crystal & space group & theory & remark & AgTeF$_6$–AgTeCl$_6$ mixing energy (Fm$\bar{3}$m endmembers as reference) [meV per atom] \\
\hline
AgTeCl$_2$F$_4$ & I4/mmm, no. 139 & PET-MAD-S 1.6 (machine-learned potential) & doubtful: the cell and its end members may not have kept one structure & -12.13 \\